Crystal & Symmetry & Case & Functional & Remark & Result \\
\hline
amorphous In-Ga-Zn-O (In:Ga:Zn = 1:1:4) & - & O atom (bonded to 1 In and 3 Zn at 1.98 to 2.16 Å), defect-free, quenched sample 6 & DFT (r2SCAN) & such values missed their lab check; a learned potential made the glass & electric quadrupole coupling constant C_Q of the O-17 nucleus -1.98 MHz; η (EFG) 0.54 \\
ordered In$_{0.25}$Al$_{0.75}$P & P$\bar{4}$3m & substitutional Ce on the Al site, an ordered alloy, in the growth that favours it most, with chemical potentials relative to the elements of -2.81 eV for Ce and -0.74 eV for Al & r2SCAN with HSE06 band edges & not converged with the cell's size; not checked against measurements & E$_{form}$ at the VBM (q = -1) 5.06 eV \\
the reaction CH2C(O)CHC(O)O* + O* → CHC(O)CHC(O)O* + OH* on Pt(111) & - & - & rev-vdW-DF2 & - & transition-state C–H bond length for the bond being broken 1.46 angstrom; H-O bond length in the transition state (forming bond) 1.16 angstrom; ν$_{imag}$ of the transition state (magnitude, slab frozen) 1162 cm⁻¹; net QTAIM charge on the adsorbate in the transition state -1.18 e; ZPE(TS) − ZPE(reactant state) -0.18 eV \\
product complex of the gas-phase protolysis MnCp2 + CH3SH → Mn(CH3S)Cp + CpH & - & sextet & ωB97X-D3(BJ) & a ground state's spin is unsure & entropy relative to the separated reactants at 298 K and 1 bar -138.2 J/(mol K) \\
amorphous Zn2SiO4 & - & reaction Zn-O + CH3OH → Zn-OCH3 + H-O of one molecule with one Zn-O bond, at one 1.97 Å bond picked as typical, with the attacked Zn bonded to 4 O, and the leaving O to 1 Si and 2 Zn at angles of 117° and 130° to the bond & PBE0-D3(BJ) on r2SCAN+rVV10 geometries & a learned potential made the glass; leaves out any barrier to the bond's final parting & calculated Γ-point band gap of the cell at the transition state 4.25 eV \\
otherwise clean InAs(001)-β2(2×4) & - & reaction H* → H(g) (desorption of a radical) at a surface As atom, a neighbouring As bears nothing, the dimer is a top one, 2.96 nm² cell & r2SCAN+rVV10 & not checked against measurements & energy change on desorption 1.96 eV \\
surface obtained by adding 21.8 O atoms per nm² to bare Al(111) & - & recoil ejection of AlO from the surface, kick along the outward normal to the group AlO as a whole with ligands that it shared with its neighbours, which has 4 Al-Al, 3 Al-O and 2 O-Al bonds to the surface and whose Al lies 0.66 Å below the highest atom, 0.83 nm² cell at 0 K, one trajectory after a recoil of 15.28 eV & r2SCAN molecular dynamics & - & maximum restoring force on AlO 5.23 eV/Å; Δz of AlO at F$_{max}$ 1.59 angstrom; AlO exit angle relative to the normal as it clears the surface 15 degrees; lateral center-of-mass kinetic energy of AlO upon detachment from the surface 0.09 eV; rovibrational kinetic energy of AlO as it clears the surface 0.34 eV; kinetic energy in the slab upon escape of the AlO species 1.77 eV \\
reaction Cu(P(CH3)3)(acac)* → Cu(P(CH3)3)* + acac* on Al-terminated θ-CuAl2(001) precovered with 15.9 Al per nm² & - & 1.83 nm² cell, acac: acetylacetonate & harmonic transition-state theory on rev-vdW-DF2 & this method missed its lab check on clean surfaces' barriers; the saddle has no imaginary mode on a rigid slab; may be too fast, as any rise to the separated fragments isn't counted & reactive sticking coefficient at 300 °C (log10) 0.0 \\
cubic diamond (carbon) & - & Mg substitutional next to a single vacancy, charge -2, spin 1, about D3d symmetry & r2SCAN on HSE06 geometries & - & total spin population on the C atoms 1.95 electrons; total spin population on the Mg atoms 0.05 electrons \\
amorphous In-Ga-Zn-O (In:Ga:Zn = 2:3:1) & - & Ga atom (neighbours O at 1.88, 1.91, 1.98 and 2.06 Å; H at 1.70 Å; nearest metal Ga at 3.25 Å; 1.7 Å from the defect) at interstitial H (charge -1; as H on metal; nearest metals Ga at 1.7 Å, In at 2.2 Å, Ga at 2.8 Å, Zn at 2.9 Å and In at 3.0 Å) & HSE06 on r2SCAN geometries & such values missed their lab check; a learned potential made the glass; usually not the lowest form at this charge; includes a lasting rearrangement of the glass & ⁷¹Ga C_Q -17.6 MHz; η (EFG) 0.41 \\
anatase TiO$_{2}$(001) hydroxylated to 4.7 terminal OH groups/nm² & - & surface Ti atom (bonded to 6 O; 1.4 Å below the adsorbate-free surface's top heavy atom) beside reacted XeF2 (split into Xe (with no bond to the surface) and 2 × F (on Ti)), coverage 0.78 per nm² & r2SCAN on r2SCAN+rVV10 geometries & the real surface's full reconstruction is left out; other products may be lower & Bader charge on Ti in the ground state 2.27 e; Bader charge of Ti with the core hole (hole charge included) 2.06 e \\
hydroxylated hexagonal La2O3(0001), with 10.0 OH per nm² & - & C atom (bonded to N and 2 C) of intact adsorbed aniline, coverage 0.83 per nm² & PBEsol ΔSCF on r2SCAN+rVV10 geometries & its lab check passed, but had no case like this; one of several forms of this termination; the surface is metastable, as it has a lower form; a bond of the surface opens; a little less sure, as it converged slowly & C 1s binding energy (referenced to the vacuum level of the adsorbate-free surface, calibrated to one measured line) 290.29 eV \\